First-principles data

With r2SCAN, we obtain for BiNiSe in P213 a highest phonon energy ħω_max of 25 meV.
Calculations on Be2(BO3)(OH)·H2O in P1 with r²SCAN+rVV10 and r²SCAN (remark: signs depend on the cell's orientation) yield a piezoelectric charge coefficient d11 of 0.7 pC/N, a piezoelectric charge coefficient d12 of -0.4 pC/N, a piezoelectric charge coefficient d13 of -0.6 pC/N, a piezoelectric charge coefficient d14 of 1.3 pC/N, a piezoelectric charge coefficient d15 of 15.0 pC/N and a piezoelectric charge coefficient d16 of 0.8 pC/N.
Calculations on hexagonal Dy6FeTe2 in P-62m with r²SCAN+rVV10 yield a 1D u_rms(Dy) at 298 K of 0.092 Å, a 1D u_rms(Fe) at 298 K of 0.114 Å and a 1D u_rms(Te) at 298 K of 0.087 Å.
With r2SCAN, we obtain for orthorhombic Sr2Bi2O5 in Pnma (at a temperature of 300 K) a lattice thermal conductivity (κ_l) along [100] of 1.8 W/(m K), a κ_lat (b axis) of 3.3 W/(m K) and a lattice part of the thermal conductivity along c of 3.8 W/(m K).
Calculations on monoclinic zirconium fluoride in P2_1/c with r2SCAN yield a 1D u_rms(Zr) at 0 K of 0.032 Å and a 1D u_rms(F) at 0 K of 0.060 Å.
With HSE06+SOC, we obtain for SrInAlTe4 in P4/nbm a 900 K thermoelectric power (TEP) without doping of -465 μV K⁻¹.
Calculations on orthorhombic CaTcO3 in Pnma (at a temperature of 300 K) with r2SCAN yield a κ_lat of 8.9 W/(m K), a κ_L (isotopically pure) of 9.0 W/(m K), a lattice thermal conductivity κ_L for 100 nm grains of 6.2 W/(m K), a lattice thermal diffusivity α_L of 3.2 mm²/s, a heat capacity at constant volume (C_v) of 2.80 MJ/(m³ K) and an anharmonic phonon line width in % of frequency (heat-capacity-weighted average) of 1.5.
With r²SCAN+SOC, we obtain for electrons as charge carriers in tetragonal Ca5Si3 in I4/mcm (remark: The undoped crystal's own electrons and holes change the coefficient by 10 μV/K or more up to 10²⁰ per cm³ at 300 K, up to 10²⁰ at 600 K and up to 10²¹ at 900 K, and the second set's often at heavier doping and lower temperature too. Those values, of which some even have their sign reversed, hang on the overlap, and on giving electrons and holes the same relaxation time. r2SCAN can close a real gap. HSE06 gives these bands no gap) a thermopower S with 1e+18 carriers/cm³ at 600 K of -18 μV K⁻¹, a thermopower S with 1e+19 carriers/cm³ at 600 K of -19 μV K⁻¹, a thermopower S with 1e+20 carriers/cm³ at 600 K of -26 μV K⁻¹ and a thermopower S with 1e+21 carriers/cm³ at 600 K of -48 μV K⁻¹.
With r²SCAN and HSE06, we obtain for trigonal Rb2RhF6 in P-3m1 a highest polar longitudinal optical phonon frequency of 631 1/cm.
Calculations on monoclinic SrCo(PO4)2 in C2/m with HSE06 yield a high-frequency relative permittivity of 4.21, a real part of the refractive index of 2.05, a birefringence magnitude of 0.356, a sub-bandgap reflectance of 0.119 and an electronic contribution to the polarizability of 17.6 Å³ per formula unit.
Calculations on hexagonal potassium arsenide in P6_3/mmc with r²SCAN+SOC (remark: The undoped crystal's own electrons and holes change the coefficient by 10 μV/K or more up to 10¹⁹ per cm³ at 600 K and up to 10²⁰ at 900 K, and the second set's often at heavier doping and lower temperature too. Those values, of which some even have their sign reversed, hang on the gap, and on giving electrons and holes the same relaxation time. r2SCAN usually makes a gap too narrow. HSE06 gives these bands a gap of 0.71 eV; The holes are so heavy that they may hop rather than move in bands, which the calculation assumes) yield a n_i at 600 K of 7.6e+17 per cm³ and a n_i at 900 K of 7e+18 per cm³.
Calculations on orthorhombic Ca5Sn2P6 in Pbam (at a temperature of 600 K) with r2SCAN yield a frequency below which phonons contribute 50% of κ_L of 52 1/cm and a frequency below which phonons contribute 90% of κ_L of 146 1/cm.
Calculations on cubic La6Mg23P in Fm-3m with r2SCAN yield a highest phonon frequency ω_max of 296 1/cm, a phonon band center of 167 1/cm, a Debye temperature from the mean phonon frequency of 320 K, a largest gap in the vibrational density of states (VDOS) of 7 1/cm, a vibrational energy at 0 K of 31.0 meV/atom and a specific isochoric heat capacity c_v at T = 298 K of 0.495 kJ/(kg K).
Calculations on orthorhombic SrSnSeS in Pmm2 with r²SCAN+SOC (remark: The undoped crystal's own electrons and holes change the coefficient by 10 μV/K or more up to 10¹⁸ per cm³ at 600 K and up to 10¹⁹ at 900 K, and the second set's often at heavier doping and lower temperature too. Those values hang on the gap, and on giving electrons and holes the same relaxation time. r2SCAN usually makes a gap too narrow. HSE06 gives these bands a gap of 0.47 eV) yield an undoped electrical conductivity over relaxation time at 300 K of 0.0019 ×10¹⁸ per Ω m s, an undoped electrical conductivity over relaxation time at 600 K of 0.12 ×10¹⁸ per Ω m s and an undoped electrical conductivity over relaxation time at 900 K of 0.65 ×10¹⁸ per Ω m s.
With r²SCAN+SOC, we obtain for electrons as charge carriers in monoclinic BaTaF7 in P2_1/m (remark: The electrons are so heavy that they may hop rather than move in bands, which the calculation assumes) a thermopower S with 1e+18 carriers/cm³ at 900 K of -845 μV K⁻¹, a thermopower S with 1e+19 carriers/cm³ at 900 K of -647 μV K⁻¹, a thermopower S with 1e+20 carriers/cm³ at 900 K of -448 μV K⁻¹ and a thermopower S with 1e+21 carriers/cm³ at 900 K of -248 μV K⁻¹.
With r2SCAN, we obtain for orthorhombic Mg2WO5 in Cmcm a first-neighbor distance r(W–O) of 1.84 Å and a first-neighbor distance r(Mg–O) of 2.00 Å.
With r2SCAN, we obtain for monoclinic LiCaGaN2 in P2_1/c a heat of formation of -0.9 eV per atom.
Calculations on Sr3Ga2Sb4 in C2/c with r²SCAN+rVV10 yield an average on-site force constant of Sr of 56 N/m, an average on-site force constant of Ga of 100 N/m and an average on-site force constant of Sb of 97 N/m.
Calculations on tetragonal MgPa4O10 in I4/m with r2SCAN yield an average on-site force constant of Mg of 38 N/m, an average on-site force constant of Pa of 320 N/m and an average on-site force constant of O of 134 N/m.
With r2SCAN, we obtain for monoclinic YCrOTe2 in C2/m (at a temperature of 300 K) a 100 × F_cubic/F_harmonic at classical thermal displacements of 18, a four-phonon share of heat-carrying phonon scattering in per cent of 6 and a tunnelling contribution as a percentage of thermal conductivity of 4.
Calculations on electrons as charge carriers in tetragonal TbSF in P4/nmm with HSE06 yield a maximum PF/τ at 300 K of 3.0 ×10¹⁰ W/(m K² s), a maximum PF/τ at 600 K of 8.4 ×10¹⁰ W/(m K² s) and a maximum PF/τ at 900 K of 15 ×10¹⁰ W/(m K² s).
With r2SCAN, we obtain for cubic Y3Cu3Sb4 in I-43d a max. longitudinal piezo coefficient e of 0.86 C/m2, an effective d_33 along the optimum direction of 8.0 pC/N, a maximum piezoelectric strain constant in shear of 13.8 pC/N, a magnitude of d_h of 0.0 pC/N, a highest longitudinal piezoelectric coefficient g of 28.5 mV m/N and a largest squared thickness coupling factor of 1.7 %.
With r2SCAN, we obtain for CaFe2O4-type BaGd2O4 a gravimetric heat capacity (T = 300 K) of 0.298 kJ/(kg K).
With r²SCAN+SOC, we obtain for holes in monoclinic In2GaAlTe4 in C2 (remark: The undoped crystal's own electrons and holes change the coefficient by 10 μV/K or more up to 10¹⁹ per cm³ at 600 K and up to 10²⁰ at 900 K, and the second set's often at heavier doping and lower temperature too. Those values, of which some even have their sign reversed, hang on the gap, and on giving electrons and holes the same relaxation time. r2SCAN usually makes a gap too narrow. HSE06 gives these bands a gap of 0.70 eV) a thermopower S with 1e+18 carriers/cm³ at 900 K of -160 μV K⁻¹, a thermopower S with 1e+19 carriers/cm³ at 900 K of -37 μV K⁻¹, a thermopower S with 1e+20 carriers/cm³ at 900 K of 271 μV K⁻¹ and a thermopower S with 1e+21 carriers/cm³ at 900 K of 128 μV K⁻¹.